Computed values

1. bare Co(0001) slab, reaction Hf(NMe2)4 → Hf(NMe2)3* + NMe2* (Hf(NMe2)4 = tetrakis(dimethylamido)hafnium) at a full inhibitor layer of bis(dimethylamino)dimethylsilane (bound by SiMe2(NMe2)2 → SiC6H17N2* + ½ H2; 0.7 per nm²), simulation cell cross-section 1.47 nm²: r2SCAN+rVV10 (remark: an unconfirmed saddle; the inhibitors move aside, over an unknown barrier) partial charge of the reacting Co atom at the transition state from Bader analysis 0.22 e, partial charge of the reacting Hf atom at the transition state from Bader analysis 2.24 e, partial charge of the reacting N atom at the transition state from Bader analysis -1.11 e